Simulation summary

When HfMo3N4 (space group I4/mmm) (on the lattice of HfTi3N4) is calculated with DFT (r2SCAN), the electronic density of states near the Fermi level (within about 0.2 eV) is 0.605 states/eV per atom.
When GaAl3N3Sb (space group #156) is calculated with TM, the electronic density of states near the Fermi level (within about 0.2 eV) is 0.138 states/eV per atom.
When Hf2ZrPt (space group #123) is calculated with hybrid DFT (HSE06), the electronic density of states near the Fermi level (within about 0.2 eV) is 0.630 states/eV per atom and the average electron speed at the Fermi level is 4.168 10⁵ m/s.
We ran SCAN on cubic Laves phase NbCr2 and found that its electronic density of states near the Fermi level (within about 0.2 eV) is 1.063 states/eV per atom.
When MgZnSi (space group #189) is calculated with DFT-PBEsol, the electronic density of states near the Fermi level (within about 0.2 eV) is 0.278 states/eV per atom.
We ran vdW-DF2 on PbAu2ZnGa (space group #156) (remark: doubtful: it relaxed to a cell whose proportions differ from the given one's by over 8%) and found that its electronic density of states near the Fermi level (within about 0.2 eV) is 0.475 states/eV per atom.
We ran LAK on ZrNi2Si2 (space group #139) and found that its electronic density of states near the Fermi level (within about 0.2 eV) is 0.551 states/eV per atom.
When Mg3Cd (space group Pm-3m) is calculated with DFT-PBEsol, the electronic density of states near the Fermi level (within about 0.2 eV) is 0.411 states/eV per atom, the direction-averaged Drude plasma frequency is 8.221 eV and the bulk resistivity × MFP, directional mean is 8.746 10⁻¹⁶ Ω m².
When MgYRhCu (space group F-43m) is calculated with DFT (LDA), the electronic density of states near the Fermi level (within about 0.2 eV) is 0.590 states/eV per atom and the average electron speed at the Fermi level is 5.596 10⁵ m/s.
When 1T-VTe2 (space group P-3m1) (+2.25% shear strain between [1-100] and [11-20]) is calculated with DFT (LDA), the electronic density of states near the Fermi level (within about 0.2 eV) is 0.869 states/eV per atom, the average electron speed at the Fermi level is 2.480 10⁵ m/s, the spin polarization near the Fermi level is 8.46 % and the largest atomic spin magnetic moment is 0.689 μB.
When Cu2MoBr6 (space group #148) (biaxial ε∥ = -1.2%, (0001) plane) is calculated with optB86b-vdW, the electronic density of states near the Fermi level (within about 0.2 eV) is 0.487 states/eV per atom, the spin polarization near the Fermi level is 99.26 % and the largest atomic spin magnetic moment is 1.791 μB.
We ran DFT-PBEsol on Mo2Cr3Fe (space group #166) (+1.5% axial strain in the [11-20] direction) and found that its electronic density of states near the Fermi level (within about 0.2 eV) is 1.490 states/eV per atom, its E_strain is 2.541 meV per atom and its uniaxial stress (tension positive) is 4.120 GPa.
When HfTaGaC (space group #164) is calculated with PBEsol+SOC, the electronic density of states near the Fermi level (within about 0.2 eV) is 0.294 states/eV per atom.
We ran hybrid DFT (HSE06) on Ta3Co (space group #123) and found that its electronic density of states near the Fermi level (within about 0.2 eV) is 0.682 states/eV per atom, its average electron speed at the Fermi level is 4.757 10⁵ m/s, its GH is 59.34 GPa, its Hill-averaged Young's modulus is 163.4 GPa, its second-order elastic constant C11 is 296.1 GPa and its second-order elastic constant C12 is 222.1 GPa.
When Pt5Cd (space group #123) is calculated with DFT (LDA), the electronic density of states near the Fermi level (within about 0.2 eV) is 1.319 states/eV per atom.
When 1T-VSe2 (biaxial ε∥ = -1.6%, (0001) plane) is calculated with DFT (LDA), the electronic density of states near the Fermi level (within about 0.2 eV) is 0.818 states/eV per atom, the average electron speed at the Fermi level is 2.909 10⁵ m/s and the largest atomic spin magnetic moment is 0.000 μB.
When BaZn2Si (space group #166) (using the BaCu2Si cell parameters) is calculated with DFT-PBEsol, the electronic density of states near the Fermi level (within about 0.2 eV) is 0.538 states/eV per atom, the average electron speed at the Fermi level is 5.091 10⁵ m/s, the direction-averaged Drude plasma frequency is 4.834 eV, the bare in-plane plasma frequency ωp,ab is 5.033 eV, the free-carrier plasma energy in the c direction is 4.408 eV and the bulk resistivity × MFP, directional mean is 13.17 10⁻¹⁶ Ω m².
We ran r2SCAN+rVV10 on TiNbGa6 (space group P4/mmm) (on the lattice of TiNbAl6) and found that its electronic density of states near the Fermi level (within about 0.2 eV) is 0.243 states/eV per atom.
When SiAs (space group I4mm) is calculated with DFT-PBEsol, the electronic density of states near the Fermi level (within about 0.2 eV) is 0.201 states/eV per atom, the average electron speed at the Fermi level is 15.28 10⁵ m/s, the direction-averaged Drude plasma frequency is 8.111 eV, the bare in-plane plasma frequency ωp,ab is 9.637 eV, the free-carrier plasma energy in the c direction is 3.413 eV and the bulk resistivity × MFP, directional mean is 11.10 10⁻¹⁶ Ω m².
When Ta3In (space group P4/mmm) is calculated with DFT (r2SCAN), the electronic density of states near the Fermi level (within about 0.2 eV) is 0.528 states/eV per atom, the average electron speed at the Fermi level is 4.021 10⁵ m/s, the direction-averaged Drude plasma frequency is 3.913 eV, the free-carrier plasma energy in the c direction is 3.103 eV, the bulk resistivity × MFP, directional mean is 16.55 10⁻¹⁶ Ω m² and the ρλ figure of merit for basal-plane transport is 14.08 10⁻¹⁶ Ω m².
When Pt7Ni (space group #225) is calculated with r2SCAN+SOC (remark: doubtful), the electronic density of states near the Fermi level (within about 0.2 eV) is 1.422 states/eV per atom.
We ran BLYP on Au2AgSn2 (space group #156) (using the Pd2AgSn2 cell parameters) and found that its electronic density of states near the Fermi level (within about 0.2 eV) is 0.401 states/eV per atom.
We ran OFR2 on MnFeCoSn (space group #47) (using the MnCoRuSn cell parameters) and found that its electronic density of states near the Fermi level (within about 0.2 eV) is 0.968 states/eV per atom, its average electron speed at the Fermi level is 2.321 10⁵ m/s, its spin polarization near the Fermi level is -28.09 % and its largest atomic spin magnetic moment is 3.245 μB.
When Ru3Ni2 (space group #65) is calculated with hybrid DFT (HSE06), the electronic density of states near the Fermi level (within about 0.2 eV) is 0.872 states/eV per atom.